First-principles data

second transition state for cleavage of the Ge–Si bond in the SiGe cluster model GeH$_{2}$(OH)-SiH$_{3}$ by NH$_{2}$O⁻ in water, 3 further explicit waters, etchant at 1 mol/L, associative path; at this point: Ge-Si breaks
functional: ωB97M-V/SMD//B3LYP-D4
WBI of the Ge–Si bond to the leaving group: 0.15
partial charge on the central Ge from IAO population analysis: 1.11 e
partial charge on the leaving silicon from intrinsic atomic orbital analysis: -0.28 e